Formula & Space group & Case & Functional & Remark & Result \\
\hline
Al3 Pt2 & P-3m1, #164 & point defect Al_i & PBEsol + defect scattering theory & not checked against measurements & average residual resistivity per at.% over crystal directions, dilute limit 4.51 μΩ cm per at.% \\
Nb (niobium metal) & Im-3m, #229 & point defect Se_Nb & r²SCAN + defect scattering theory & - & dρ_0/dc (c → 0) 5.47 μΩ cm per at.% \\